Simulation summary

Q: What does PBEsol+D3(BJ) give for BiSb [R3m] (remark: doubtful: it includes the strain energy of another functional's geometry)?
A: The relative total energy (P4/mmm phase taken as zero) is -15.74 meV/atom.

Task: estimate the DFT-LDA result for AgScSe2 [R-3m] (remark: doubtful: it includes the strain energy of another functional's geometry).
Answer: relative total energy (P4/mmm phase taken as zero) -52.78 meV/atom

Q: What does MACE-MPA-0 (machine-learned potential) give for InAs [Cmcm] (remark: doubtful)?
A: The relative total energy (P4/mmm phase taken as zero) is -215.6 meV/atom.

Task: estimate the GGA-PBEsol result for Ba2ZrTiO6 [Fm-3m] (remark: doubtful: it includes the strain energy of another functional's geometry).
Answer: relative total energy (P4/mmm phase taken as zero) -12.00 meV/atom

Q: What does GGA-PBE give for calcium zirconium titanium oxide (Ca2ZrTiO6) [R3m, no. 160] (remark: doubtful: it includes the strain energy of another functional's geometry)?
A: The relative total energy (P4/mmm phase taken as zero) is -38.89 meV/atom.

Task: estimate the SCAN result for barium iron niobium oxide (Ba2FeNbO6) [Fm-3m, no. 225] (remark: doubtful: it includes the strain energy of another functional's geometry).
Answer: relative total energy (P4/mmm phase taken as zero) -32.96 meV/atom

Q: What does GGA-PBE give for NiCu intermetallic [P-6m2, no. 187] (remark: doubtful: it includes the strain energy of another functional's geometry)?
A: The relative total energy (P4/mmm phase taken as zero) is -23.93 meV/atom.

Q: What does PBEsol+U give for Pb2SnTiO6 [R3m] (remark: doubtful: it includes the strain energy of another functional's geometry)?
A: The relative total energy (P4/mmm phase taken as zero) is -19.01 meV/atom.